## monoclinic InGaZnO4 (P2/m), (F_O–Li_Zn) defect complex, Ga and Zn ordered in rows, charge +2, spin 1, on the O site with 3 In and 1 Zn at a mean 2.12 Å, about C1 symmetry, nucleus: Li with 4 O at 1.87 to 2.11 Å and 1 F at 2.04 Å, part of the defect, 1.96 Å from the atom with the most spin
DD-PBE0 on HSE06 geometries results
isotropic HFCC of ⁷Li: -2.78 MHz
b(⁷Li) in A∥ = a + 2b: 1.54 MHz
nuclear quadrupole coupling constant of lithium-7: 0.13 MHz
∫(ρ↑ − ρ↓) dV over the atom's Voronoi cell: -0.007 electrons